Simulation summary

Formula & System & Functional & Remark & ΔE_seg (reference: same defect in bulk CuAl2, negative = segregation favored) [eV] \\
\hline
diffusion of the pair of substitutional P and a vacancy on Cu sites along the Σ5 (310)[001] symmetric tilt grain boundary in θ-CuAl2 & - & r2SCAN meta-GGA & not checked against measurements & -0.66 \\
diffusion of the interstitial H along the coincidence interface of Al-terminated θ-CuAl2(001) with two sheets of graphene & matched at 3:20 surface cells, rotated by 15°, graphene strained by 3.5% and -0.4% & RPBE+D4 & the same calculation in r2SCAN missed its lab check; an idealized interface; its electronic state is unsure; its dispersion energy is unsure & -0.47 \\